Simulation summary

When a vacancy of O in HfZrO4 in Pc (polar orthorhombic phase, Hf and Zr in alternate (001) planes, charge +1, spin 1/2, on the O site with 1 Hf and 2 Zr at a mean 2.11 Å, about C1 symmetry, nucleus: Zr with 6 O at 2.10 to 2.22 Å, with the most spin) is calculated with HSE06 hybrid DFT, the f-orbital spin population in the atom's PAW sphere is 0.001 electrons.